Formula & Space group & System & Method & Remark & Result \\
\hline
breithauptite (NiSb) & - & - & r²SCAN+rVV10 & - & DOS within ~0.4 eV of EF 0.474 states/eV per atom \\
orthorhombic IrSi (001) surface & - & film thickness 9.4 Å & DFT-PBEsol & - & calculated band gap 0.00 eV \\
GePtS2Se2 & P2/m & isolated sheet, layer number N = 1 & rVV10 & - & VBM depth below vacuum 6.06 eV \\
Pt2Pd2Se4TeS3 & - & isolated sheet & MS2 & doubtful & EA 3.96 eV \\
TaWS3Se & P3m1 & - & PBE+D3(BJ) & doubtful & DOS within ~0.4 eV of EF 0.353 states/eV per atom \\
Fe3Ni2 & C2/m & (100) surface, 17.4 Å film & DFT-PBEsol & doubtful: it includes the strain energy of another functional's geometry & surface energy 2.77 J/m² \\
SbAsI6 & R3 & - & DFT (LDA) & - & atomic volume 37.0 A^3/atom \\
rock-salt RbCl (001) surface & Fm-3m & film thickness 16.4 Å & DFT (LDA) & - & VBM depth below vacuum 6.27 eV \\